Computed values

| Crystal | Space group | Theory | Bulk modulus [GPa] |
|---|---|---|---|
| cubic Ti₃Ir | Fm3̄m | PBEsol | 184 |